At the PET-OMAD-S+D3(BJ) (machine-learned potential) level, monoclinic ordered AlTe0.5Se0.25S0.25 (Cm) shows a frequency of the lowest Γ-point optical mode (negative values denote imaginary frequencies) of 38.74 cm-1.
At the PET-OMat-S (machine-learned potential) level, trigonal Cd3Mg3S5Te (P3m1) shows a frequency of the lowest Γ-point optical mode (negative values denote imaginary frequencies) of 22.57 cm-1.